DFT results

Si2CN4 (silicon carbodiimide nitride) (Aea2, #41), substitutional Au on the C site (AuC) / hybrid DFT (HSE06) / distance between Au and its nearest neighbor N in the -3 charge state 2.03 Å / off-center displacement of Au (charge state -3) 0.77 Å